clean molybdenum (110) surface, reaction MoCl5 → MoCl5* (between the inhibitors) at a full inhibitor layer of 1-octanethiol (bound by OctSH → C8H17S* + ½ H2; 5.9 per nm²), less one molecule per cell,, 1.54 nm² cell | rev-vdW-DF2//r2SCAN+rVV10 (remark: not checked against measurements; its electronic state is in doubt; the inhibitors move aside, over an unknown barrier; the reference layer relaxed to a lower form) | reaction energy (from the separated reactants to the adsorbed products) -4.05 eV
CH$_{3}$C(CH$_{3}$)CH$_{3}$/Ru(0001) adsorption system | optB88-vdW//rev-vdW-DF2 (remark: the same calculation in rev-vdW-DF2 missed its lab check) | formation energy (against CH4(g) and H2(g)) 2.00 eV
the gas-phase dissociation C2H5I⁻ (in loosely held pieces) → C2H5⁻ + I, parent molecule: iodoethane | ωB97M-V//ωB97X-D3(BJ) (remark: not checked against measurements) | dissociation energy at 0 K 3.33 eV
t-hafnium oxide, point defect Na$_{i}$, with the pure elements as reservoirs | hybrid DFT (HSE06) (remark: a lower state may be missing; not checked against measurements) | formation energy with Fermi level in mid gap 1.82 eV | most stable charge with Fermi level in mid gap 1 e | formation energy with Fermi level at valence band top (charge +1) -1.33 eV